When the transition state for diffusion of F into the stepped Mo(321) surface (F areal density 1.8 nm⁻², path endpoints: lowest-energy sites on the surface and up to 2.15 Å below it) is calculated with rev-vdW-DF2, the F vib. freq. (fixed host, lower of 2 modes ⊥ to path) is 335 cm⁻¹ and the wavenumber ν̃ of the higher of two localised F modes across the path in a static lattice is 485 cm⁻¹.

We ran r2SCAN+rVV10//rev-vdW-DF2 on the reaction CH3NHCH* → CH3NHC* + H* on Ru(10-11) (remark: the same calculation in rev-vdW-DF2 missed its lab check) and found that its reaction barrier measured from the adsorbed reactant is 0.30 eV.

We ran r2SCAN+rVV10 on the reaction [C2H3O2]* + Ru(EtCp)2 → EtCp* + [C2H3O2]Ru(EtCp)* (Ru(EtCp)2 = bis(ethylcyclopentadienyl)ruthenium) at a full inhibitor layer of acetic acid (bound by AcOH → C2H3O2* + ½ H2; 7.4 per nm²) on clean W(110) surface (supercell area of 1.48 nm²) (remark: not checked against measurements; from a constrained structure, not a true saddle) and found that its apparent barrier (transition state vs. separated reactants) is 9.26 eV and its reaction barrier from the adsorbed state is 9.86 eV.

When the reaction Ir(CH₂CHCH₂)(CO)₃* + O* → Ir(CH₂CCH₂)(CO)₃* + OH* on the Ir(211) surface is calculated with harmonic transition-state theory on r2SCAN+rVV10//rev-vdW-DF2 (remark: the same calculation in rev-vdW-DF2 missed its lab check on barriers; the barrier may be far too high, as the path may not begin at the reactant's lowest pose; probably too high; only an estimate, as no saddle converged), the base-10 logarithm of the per-site forward rate constant in s⁻¹ at 200 °C and unit coverages is 7.2, the base-10 logarithm of the per-site forward rate constant in s⁻¹ at 300 °C and unit coverages is 8.4, the base-10 logarithm of the per-site forward rate constant in s⁻¹ at 400 °C and unit coverages is 9.3 and the log10 of the reverse rate constant in s⁻¹ at 300 °C, per site at unit coverages is 0.5.